r2SCAN+rVV10 run on MoZrSe4 [P-6m2, no. 187] (remark: doubtful) finished: DOS near EF (about ±0.2 eV) = 0.144 states/eV per atom